DFT results

HSE06 on r2SCAN geometries predicts that a Zn atom (bonded to 5 O; to 4 O without the defect; 3.35 Å from the defect) at interstitial H (charge -1; as H on metal; nearest metals In at 1.9 Å, Ga at 2.0 Å, Zn at 2.6 Å, Ga at 3.1 Å and Zn at 3.4 Å) in amorphous InGaZnO4 (remark: such values missed their lab check; a learned potential made the glass; usually not the lowest form at this charge) has a C_Q(⁶⁷Zn) of -29.1 MHz.